Si dangling bond (backed by two Ge and one Si) with added F near the interface of HfO2/SiO2 on Si0.75Ge0.25(001) strained to Si, depth 0.6 Å in Si0.75Ge0.25, interface 4 = lower (001) Si0.75Ge0.25 face meeting SiO2 | r2SCAN (remark: one site in one model; shallow levels aren't counted; a lower structure may be missing) | stable charge across the gap of Si0.75Ge0.25: 0.00 e